Computed values

1. (100)-oriented BaIrCu surface (C2/m), 5.3 Å thick layer: r2SCAN meta-GGA average nearest-neighbor distance 2.669 Å, film thickness measured between the outermost atomic centers 3.291 Å, minimum nearest-neighbour distance 2.456 Å
2. YPtAg, (010)-cut slab, around 14 Å in thickness, indices relative to the ordered structure's axes, outermost Y exchanged for Lu: DFT (PBEsol) average nearest-neighbor distance 2.769 Å, distance between the outermost atomic planes 12.54 Å, minimum distance d_min from a substitution site to any atom in the rest of the slab 2.660 Å
3. (010)-oriented Ti₃V surface (Cmcm), 8.4 Å thick layer: r2SCAN meta-GGA average nearest-neighbor distance 2.640 Å, film thickness measured between the outermost atomic centers 6.522 Å, minimum nearest-neighbour distance 2.615 Å
4. (100)-oriented BaPdP surface (I4₁md), 10.9 Å thick layer: r2SCAN meta-GGA average nearest-neighbor distance 2.678 Å, film thickness measured between the outermost atomic centers 9.169 Å, minimum nearest-neighbour distance 2.351 Å
5. (001)-oriented SrNi₄P₂ surface (P4₂/mnm), 8.7 Å thick layer: r2SCAN meta-GGA average nearest-neighbor distance 2.338 Å, film thickness measured between the outermost atomic centers 8.118 Å, minimum nearest-neighbour distance 2.169 Å
6. LaAuCu2, (11-20) film, about 9 Å thick (on the ordered crystal's own axes), with Ag for the outermost Au: DFT (PBEsol) average nearest-neighbor distance 2.623 Å, distance between the outermost atomic planes 6.648 Å, minimum distance d_min from a substitution site to any atom in the rest of the slab 2.666 Å
7. Ge2SnTe4 (C2/m), (110) surface, 15.5 Å film: r2SCAN meta-GGA average nearest-neighbor distance 2.763 Å, film thickness measured between the outermost atomic centers 15.19 Å, minimum nearest-neighbour distance 2.611 Å
8. (010)-oriented IrIn surface (C2/m), 4.4 Å thick layer: r2SCAN meta-GGA average nearest-neighbor distance 2.681 Å, film thickness measured between the outermost atomic centers 3.307 Å, minimum nearest-neighbour distance 2.579 Å
9. (112̄0)-oriented ordered Cd₀.₂Hg₀.₂Zn₀.₆Te surface (R3m), 8.8 Å thick layer: HSE06 hybrid DFT average nearest-neighbor distance 2.666 Å, film thickness measured between the outermost atomic centers 7.624 Å, minimum nearest-neighbour distance 2.600 Å
10. Ag₃Cu, (0001)-cut slab, thickness of about 9 Å, with substitution of the outermost Ag by Zn: DFT (PBEsol) average nearest-neighbor distance 2.690 Å, distance between the outermost atomic planes 6.672 Å, minimum distance d_min from a substitution site to any atom in the rest of the slab 2.693 Å
11. PdWP2 (P63/mmc), (10-10) surface, 11.8 Å film: r2SCAN meta-GGA average nearest-neighbor distance 2.426 Å, film thickness measured between the outermost atomic centers 11.14 Å, minimum nearest-neighbour distance 2.390 Å
12. InSbS₄ (P2/m), ultrathin sheet, thickness of 3 layers: r2SCAN+rVV10 average nearest-neighbor distance 2.535 Å, distance between the outermost atomic planes 14.85 Å, mean spacing of neighbouring layers 5.932 Å